Calculated properties

When TlCaCl3 (Pnma, no. 62) is calculated with DFT (r2SCAN), the magnetic moment per atom is 0.0 Bohr magnetons per atom.

When Ge3TeI2Br2 (P-3m1, no. 164) is calculated with r2SCAN+rVV10 (remark: without LO-TO splitting), the top zone-centre optical mode is 194 cm-1.

When ThOsTe3 (Cmcm) (temperature: 300) is calculated with Boltzmann equation in PET-MAD, on a structure that the potential relaxed and DFT didn't, the κ_C/(κ_P + κ_C) at 300 K (phonon BTE, ML potential) is 3 %, the 4-phonon scattering normalised by total scattering for heat-transporting modes at 300 K (phonon Boltzmann equation, MLFF) is 6 % and the Λ_50 at 300 K (phonon BTE, MLIP) is 26.9 nm.

When ThGeSe (I4/mmm) is calculated with rev-vdW-DF2, the magnetic moment per atom is 0.0 Bohr magnetons per atom.

We ran r2SCAN+rVV10 on Nb4C2PS2 (R3m, no. 160) and found that its current spin polarization P (majority minus minority) is 0.0 %, its rms electron velocity at the Fermi level is 4.51 10⁵ m/s, its minimum directional plasma frequency is 1.14 eV, its ρ_0λ is 24.6 10⁻¹⁶ Ω m², its best-axis resistivity scaling figure of merit ρ_0 × λ is 17.3 10⁻¹⁶ Ω m² and its worst-axis ρλ product is 158.3 10⁻¹⁶ Ω m².

When Ca5AsCl7 (R-3m) is calculated with DFT (r2SCAN), the average volume per atom is 29 Å^3/atom.

We ran DFT (r2SCAN) on RbLiHfF6 (Pnma, no. 62) and found that its static k value is 6.

We ran DFT (r2SCAN) on AgTaO3 (R-3c, no. 167) and found that its K_0 is 194 GPa.

When Cu2ZnCl4 (I-42m, no. 121) is calculated with r2SCAN+rVV10, the static k value is 6.

When CdSe (Fm-3m, no. 225) is calculated with r2SCAN+rVV10, the magnetic moment per atom is 0.0 Bohr magnetons per atom.

We ran DFT (r2SCAN) on GeNbS4 (P-3m1, no. 164) and found that its integrated solar absorptance A_sol of an optically flat surface is 70 %, its visible light transmittance of a film 200 nm thick is 4 %, its ω_p,mid/ω_p,max (principal values) is 1, its power reflection coefficient at 555 nm is 22 %, its plasmonic figure of merit −ε′/ε″ at 555 nm is 0.00 and its 555 nm reflectivity contrast between light polarizations is 6 points.

When NaPdSb (F-43m) is calculated with DFT (r2SCAN), the integrated solar absorptance A_sol of an optically flat surface is 25 %, the plasmonic figure of merit −ε′/ε″ at 633 nm is 3.78, the power reflection coefficient at 633 nm is 85 %, the visible light transmittance of a film 10 nm thick is 74 %, the 633 nm reflectivity contrast between light polarizations is 0 points and the ω_p,mid/ω_p,max (principal values) is 1.

We ran HSE06, on the structure from r2SCAN on scheelite-type KReO4 and found that its ε_∞ (HSE06) is 2.59.

When In3CrO6 (R3) is calculated with r2SCAN+U, the electron band mass is 0.28 m₀.

We ran DD-r2SCANH on LiClF2 (I-42d, no. 122) and found that its DD-r²SCANH direct–fundamental gap difference E_g,dir − E_g is 0.17 eV.

When Rb2PtTe2 (Immm, no. 71) (temperature: 300, bands: hse06, carriers: holes, doping: 19) is calculated with strained cells' levels (r2SCAN, without spin-orbit coupling), the deformation potential constant for holes is 1.0 eV.